InAl2NAs2 (space group Imm2) (-0.75% biaxial strain in the (100) plane) was studied in DFT-PBEsol, where its energy relative to the unstrained cell equals 1.205 meV/atom and its mean in-plane stress, positive in tension equals -1.327 GPa.

CaGe (space group No. 63) (ε_biax = +3% in the (001) plane) was studied in MACE-MPA-0 (machine-learned potential), where its energy relative to the unstrained cell equals 13.06 meV/atom and its mean in-plane stress, positive in tension equals 2.629 GPa.

Within OFR2, Ag₂Ga₂S₃Te (space group No. 5) (+1.5% equibiaxial strain in (010), other strain components zero) is found to have an energy relative to the unstrained cell of 3.212 meV/atom and a mean in-plane stress, positive in tension of 1.814 GPa.

SiC (space group No. 44) (ε_biax = +2.25% in the (010) plane) was studied in DFT-r2SCAN, where its energy relative to the unstrained cell equals 16.31 meV/atom and its mean in-plane stress, positive in tension equals 10.35 GPa.